Calculated properties

| crystal | space group | system | theory | remark | ΔE_sub [eV] |
|---|---|---|---|---|---|
| ordered MoS1.5Te0.5 | P3m1, No. 156 | bismuth replacing tellurium (Bi(Te)), 1 in 4 | LDA | doubtful: it includes the strain energy of another functional's geometry | 1.22 |
| ordered PtNiGe0.75Si1.25 | Pm, No. 6 | cobalt replacing nickel (Co(Ni)) (next to 4 Pt and 6 Si), 1 in 8 | PBE | doubtful: it includes the strain energy of another functional's geometry | -0.12 |